formula & space group & case & functional & widening of HSE06's gap by G0W0 [eV] \\
\hline
monoclinic Ga2S3 & Cc & - & derived from G0W0@HSE06 & 0.65 \\
CdBeS$_2$ & Pna2$_1$, orthorhombic & - & derived from G0W0@HSE06 & 0.63 \\
anti-Ruddlesden-Popper Sr$_4$Sb$_2$O & I4/mmm, tetragonal & - & derived from G0W0@HSE06 & 0.59 \\
Hg$_3$Te$_2$Br$_2$ & I2$_1$3, cubic & - & derived from G0W0@HSE06 & 0.65 \\
Cd$_2$ZnSe$_2$S & Cmc2$_1$, orthorhombic & - & derived from G0W0@HSE06 & 0.45 \\
MgCdSe$_2$ & P$\bar{4}$m2, tetragonal & - & derived from G0W0@HSE06 & 0.78 \\
Ca$_3$Al$_3$N$_5$ & P$\bar{1}$, triclinic & - & derived from G0W0@HSE06 & 0.71 \\
8H-SiC & P63mc & - & derived from G0W0@HSE06 & 0.57 \\
GaV$_3$O$_9$ & C2/c, monoclinic & - & derived from G0W0@HSE06 & 0.95 \\
Ba$_2$PtH$_6$ & Cmce, orthorhombic & - & derived from G0W0@HSE06 & 0.62 \\
MgGa$_2$GeN$_4$ & I$\bar{4}$2m, tetragonal & - & derived from G0W0@HSE06 & 0.69 \\
Sr2Ge2Se5 & P21/c & - & derived from G0W0@HSE06 & 0.54 \\
zinc tungstate & P2/c, monoclinic & - & derived from G0W0@HSE06 & 0.45 \\
Ga$_4$SnO$_7$ & Pmn2$_1$, orthorhombic & - & derived from G0W0@HSE06 & 1.40 \\
Cd$_3$Se$_2$S & Cc, monoclinic & - & derived from G0W0@HSE06 & 0.49 \\
Ca3AlN3 & P21/c & - & derived from G0W0@HSE06 & 0.51 \\
YSb$_3$Te$_6$ & R3m, rhombohedral & - & derived from G0W0@HSE06 & 0.10 \\
zinc diselenide & P$\bar{4}$2$_1$m, tetragonal & - & derived from G0W0@HSE06 & 0.59 \\
MgZn$_4$S$_5$ & P3m1, trigonal & - & derived from G0W0@HSE06 & 0.66 \\
Ca2BiF & Cmcm & - & derived from G0W0@HSE06 & 0.46 \\
Mg$_2$ZnAs$_2$ & P3m1, trigonal & - & derived from G0W0@HSE06 & 0.37 \\
Mg$_2$ZnSe$_2$S & Cmc2$_1$, orthorhombic & - & derived from G0W0@HSE06 & 0.91 \\
BaCdS$_2$ & Pmc2$_1$, orthorhombic & start: HSE06 & derived from G0W0@HSE06 & 0.60 \\
BaPtI6 & C2/c & - & derived from G0W0@HSE06 & 0.72 \\
chalcopyrite copper gallium selenide & - & - & derived from G0W0@HSE06 & -0.06 \\
Sr$_4$CoNbO$_8$ & Cmmm, orthorhombic & - & derived from G0W0@HSE06 & 0.40 \\
MgCl$_6$ & P$\bar{1}$, triclinic & - & derived from G0W0@HSE06 & 2.23 \\
c-indium(III) oxide & - & - & derived from G0W0@HSE06 & 0.74 \\
In$_3$AlN$_4$ & Cm, monoclinic & - & derived from G0W0@HSE06 & 0.41 \\
Ga$_2$GeS & I$\bar{4}$2d, tetragonal & - & derived from G0W0@HSE06 & 0.22 \\
AlTa$_3$O$_9$ & C2/c, monoclinic & - & derived from G0W0@HSE06 & 1.14 \\
chalcopyrite lithium aluminum telluride & - & - & derived from G0W0@HSE06 & 0.77 \\